[HSE06] K₃RbSnGeAs₄ (P1, #1): Sn–neighbour distance averaged over the 4 closest atoms = 2.622 Å
[r2SCAN] SnGeSi₆ (Pm, #6): Sn–neighbour distance averaged over the 4 closest atoms = 2.551 Å, Ge–neighbour distance averaged over the 4 closest atoms = 2.452 Å